Simulation summary

4H-SiC, Zn_Si center, Si_h site, net magnetic moment 3 μB when the charge is +1 and 2 μB when it is 0 | HISS (remark: the spin is unsure) | ΔQ (+1/0) 1.21 amu^½ Å | ΔR_max between charge states +1 and 0 0.12 Å